{"compound": "InAlGa6Sb8", "space_group": "Pm", "system": "middle pair", "method": "HSE06 hybrid DFT", "calculated maximum bandgap in the neighbourhood of the Fermi energy [eV]": 0.770, "calculated energy gap between occupied and unoccupied states [eV]": 0.770, "pair interaction energy E_int (negative values indicate attraction) [eV]": 0.006}
{"compound": "BaCu2O2", "space_group": "I41/amd", "system": "cobalt incorporated on the copper sublattice (Co_Cu), 1 out of 12", "method": "DFT (PBEsol)", "remark": "doubtful: it relaxed to a cell whose proportions differ from the given one's by over 8%", "total magnetization of the cell [Bohr magnetons]": 2, "largest local magnetic moment (spin contribution) [Bohr magnetons]": 1.672}
{"compound": "IrPt", "space_group": "P4/nmm", "system": "(100) surface, 8.2 Å film", "method": "r²SCAN+SOC", "surface energy per unit area [J/m²]": 2.57}
{"compound": "LiBaOH", "space_group": "P4/nmm", "system": "Mg substituting for Li, 1 in 8", "method": "r²SCAN+rVV10", "remark": "doubtful", "total magnetization of the cell [Bohr magnetons]": 0.185, "largest local magnetic moment (spin contribution) [Bohr magnetons]": 0.006}
{"compound": "CaFeIrP2", "space_group": "I-4m2", "method": "HSE06 hybrid DFT", "near-Fermi-level density of states (DOS, window half-width ≈ 0.4 eV) [states/eV per atom]": 0.217}
{"compound": "La5As4Sb", "space_group": "C2/m", "method": "MACE-MPA-0 (machine-learned potential)", "arithmetic mean of the Voigt and Reuss shear moduli [GPa]": 39.52, "E_Hill [GPa]": 96.84, "ω_max(Γ) of the simulation cell [cm-1]": 155.8, "Hill-averaged Poisson ratio": 0.225, "vL (polycrystal) [km/s]": 4.308, "transverse elastic wave velocity in the polycrystal [km/s]": 2.566}
{"compound": "PdNi", "space_group": "C2/m", "system": "(001) surface, 4.3 Å film", "method": "WC", "near-Fermi-level density of states (DOS, window half-width ≈ 0.2 eV) [states/eV per atom]": 1.659, "DOS spin polarization near EF [%]": -74.59, "largest local magnetic moment (spin contribution) [Bohr magnetons]": 0.827}
{"compound": "Ti4Si3Ge", "space_group": "P2/m", "method": "r2SCAN meta-GGA", "unit cell dimension a [Å]": 4.305, "cell length b [Å]": 3.644, "lattice parameter c [Å]": 7.576}
{"compound": "Ca2VN3", "space_group": "Cmc21", "system": "tantalum incorporated on the vanadium sublattice (Ta_V), 1 out of 6", "method": "MACE-MPA-0 (machine-learned potential)", "substitution energy [eV]": -0.71}
{"compound": "AuCu3-type YTl3 (111)", "space_group": "Pm-3m", "system": "10.8 Å thick film", "method": "r2SCAN meta-GGA", "surface energy per unit area [J/m²]": 0.57}
{"compound": "Cr5Mn (100)", "space_group": "C2/m", "system": "12.6 Å thick film", "method": "DFT (PBEsol)", "remark": "doubtful", "average nearest-neighbour interatomic distance [Å]": 2.400, "height difference between the highest and lowest nuclei in the film [Å]": 11.16, "minimum interatomic distance [Å]": 2.372}
{"compound": "Hf2FeIr2CoGa2", "space_group": "P-4m2", "system": "neutral iron on the cobalt site (Fe_Co), 32-atom simulation cell, with respect to the elemental phases", "method": "DFT-LDA", "remark": "doubtful: it includes the strain energy of another functional's geometry", "formation enthalpy [eV]": 0.16}